| Crystal | System | Theory | Remark | Result |
|---|---|---|---|---|
| elementary step CH2CH2I* + * → CH2ICH* + H* on Mo(110) | - | optB88-vdW//rev-vdW-DF2 | the same calculation in rev-vdW-DF2 missed its lab check; a reactant or product has no intact minimum | barrier height from the adsorbed reactant to the transition state 0.53 eV |
| the reaction SiHOC(CH3)(CHC(CH3)(O))* → acac* + SiH* on Ir(111) | acac: acetylacetonate | RPBE//rev-vdW-DF2 | - | barrier height from the adsorbed reactant to the transition state 0.63 eV |
| dissociation of adsorbed SiF3I into SiF2I* and F* on Si-terminated t-MoSi2(112) (tetragonal) | - | rev-vdW-DF2 | this method missed its lab check; only an estimate, as no saddle converged | barrier height from the adsorbed reactant to the transition state 0.71 eV; E_a,app (from the gas-phase reactant) 0.33 eV |
| elementary step SiH3Cl* + * → SiH2Cl* + H* on W(110) | - | rev-vdW-DF2 | this method missed its lab check; it probably has a faster way to split | barrier height from the adsorbed reactant to the transition state 0.02 eV; E_a,app (from the gas-phase reactant) -2.72 eV |
| the reaction CH2C(O)O* → CHC(O)O* + H* on Ru(10-15) | - | r²SCAN+rVV10//rev-vdW-DF2 | the same calculation in rev-vdW-DF2 missed its lab check | barrier height from the adsorbed reactant to the transition state 0.55 eV |
| reaction HMe-amd* → Me-amd* + H* on Al/Ni-terminated NiAl(110) | HMe-amd: N,N'-dimethylacetamidine, Me-amd: N,N'-dimethylacetamidinate | r²SCAN+rVV10//rev-vdW-DF2 | the same calculation in rev-vdW-DF2 missed its lab check | barrier height from the adsorbed reactant to the transition state 0.63 eV; E_a,app (from the gas-phase reactant) -0.94 eV |
| dissociation of adsorbed OH into adsorbed H and O on Co(0001) | - | rev-vdW-DF2 | this method missed its lab check | barrier height from the adsorbed reactant to the transition state 1.00 eV |
| Nb(N(CH3)2)3* → Nb(N(CH3)2)2* + N(CH3)2* on the Si-terminated NbSi2(10-12) surface | - | rev-vdW-DF2 | this method missed its lab check; the surface itself rearranges; the barrier may be too low, as DFT didn't follow the whole path | barrier height from the adsorbed reactant to the transition state 1.01 eV |
| reaction cyclo[CCHCHCHCH]* → cyclo[CCCHCHCH]* + H* on Si-terminated C49-TiSi2(021) (axes a < c < b) | - | rev-vdW-DF2 | this method missed its lab check | barrier height from the adsorbed reactant to the transition state 0.26 eV |
| the reaction MoO2(NH)Cl2* → MoO2Cl2* + NH* on Mo/N-terminated β-Mo2N(001) | - | rev-vdW-DF2 | this method missed its lab check | barrier height from the adsorbed reactant to the transition state 1.30 eV |
| the reaction cyclo[CCHCHCHCH]* → CHCHCHCCH* on Cu(111) | - | r²SCAN+rVV10//rev-vdW-DF2 | the same calculation in rev-vdW-DF2 missed its lab check | barrier height from the adsorbed reactant to the transition state 1.69 eV |
| reaction Ti(CH3CH(CH3)O)(NH2)* → Ti(CH3CH(CH3)OH)(NH)* on N/Ti-terminated TiN(100) | - | RPBE//rev-vdW-DF2 | - | barrier height from the adsorbed reactant to the transition state 2.23 eV |
| reaction Rh(cod)(Cp)* → Rh(cyclo[CH2CH2CHCHCH2CHCHCH])(Cp)* + H* on Rh(111) precovered with 3.8 NH per nm² | 1.57 nm² cell, cod: 1,5-cyclooctadiene | rev-vdW-DF2 | this method missed its lab check on clean surfaces' barriers | barrier height from the adsorbed reactant to the transition state 0.66 eV |
| elementary step AlH3(N(CH3)3)* → AlH2(N(CH3)3)* + H* over the Al/Co-terminated CoAl(110) slab | - | rev-vdW-DF2 | this method missed its lab check; it probably has a faster way to split | barrier height from the adsorbed reactant to the transition state 0.04 eV; E_a,app (from the gas-phase reactant) -3.40 eV |
| the reaction CH3NH2* → CH3* + NH2* on Si-terminated MnP-type RhSi(011) (axes b < a < c) | - | RPBE//rev-vdW-DF2 | - | barrier height from the adsorbed reactant to the transition state 1.90 eV; E_a,app (from the gas-phase reactant) 1.08 eV |
| decomposition of adsorbed SiH2CH2CHCH2 to adsorbed CH2CHCH2 and adsorbed SiH2 on Co/Si-terminated CoSi(100) | - | rev-vdW-DF2 | this method missed its lab check | barrier height from the adsorbed reactant to the transition state 0.97 eV |
| reaction cyclo[CH2CH2CH2CHCH2CH2CHCH]* → cod* + H* on Si-terminated IrSi(011) (axes b < a < c) | cod: 1,5-cyclooctadiene | rev-vdW-DF2 | this method missed its lab check | barrier height from the adsorbed reactant to the transition state 1.04 eV |
| dissociation of adsorbed cyclo[CH2CH2CHCHCH] into adsorbed cyclopentadiene and H on the Al-terminated (110) surface of Al3Ti | - | optB88-vdW//rev-vdW-DF2 | the same calculation in rev-vdW-DF2 missed its lab check | barrier height from the adsorbed reactant to the transition state 1.05 eV |
| the reaction Ta(NH)I4* → TaNI4* + H* on N-terminated ε-TaN(10-11) | - | r²SCAN+rVV10//rev-vdW-DF2 | the same calculation in rev-vdW-DF2 missed its lab check; only an estimate, as no saddle converged; further bonds break past the saddle | barrier height from the adsorbed reactant to the transition state 0.83 eV |
| bond-breaking step that turns adsorbed CH3CH2C into adsorbed CH3CHC plus hydrogen adatom on Ni/Si-terminated NiSi(111) | - | RPBE//rev-vdW-DF2 | - | barrier height from the adsorbed reactant to the transition state 0.87 eV |
| surface reaction CH2CCH* → CHCCH* + H* on the Si-terminated PtSi(011) surface (axes b < a < c) | - | r²SCAN+rVV10//rev-vdW-DF2 | the same calculation in rev-vdW-DF2 missed its lab check | barrier height from the adsorbed reactant to the transition state 1.05 eV |
| the reaction Si2Cl6* → 2 SiCl3* on Si-terminated NiSi2(111) | - | r²SCAN+rVV10//rev-vdW-DF2 | the same calculation in rev-vdW-DF2 missed its lab check; a lower path, on which other bonds change too, may exist; only an estimate, as no saddle converged | barrier height from the adsorbed reactant to the transition state 1.26 eV; E_a,app (from the gas-phase reactant) 0.75 eV |
| the reaction BH2OCH(CH2N(CH3)2)(CH3)* → BHOCH(CH2N(CH3)2)(CH3)* + H* on Ni(111) | - | optB88-vdW//rev-vdW-DF2 | the same calculation in rev-vdW-DF2 missed its lab check | barrier height from the adsorbed reactant to the transition state 0.03 eV; E_a,app (from the gas-phase reactant) -1.69 eV |
| CH2OH* dissociation into CH2* and OH* on the Al-terminated θ-CuAl2(001) surface | - | r²SCAN+rVV10//rev-vdW-DF2 | the same calculation in rev-vdW-DF2 missed its lab check | barrier height from the adsorbed reactant to the transition state 0.62 eV |